| compound | symmetry | functional | result |
|---|---|---|---|
| As2BaNiZn | I-4m2, No. 119 | r2SCAN | basal-plane resistivity due to electron-phonon scattering at 300 K 45.22 μΩ cm; c-axis ρ_e-ph at 300 K 108.2 μΩ cm; electron-phonon interaction constant lambda 0.766; mean free path of electrons at 300 K 3.043 nm |
| CuSiP2 | I-42d | PBEsol | ΔH_f -0.14 eV atom⁻¹ |